Q: What does r2SCAN give for chalcopyrite copper aluminum disulfide(211)?
A: The γ_surf is 0.75 J m-2.

Task: estimate the r2SCAN result for tetragonal Ag1 O1 Sb1 Th1(103) (P4/nmm).
Answer: γ_surf 0.92 J m-2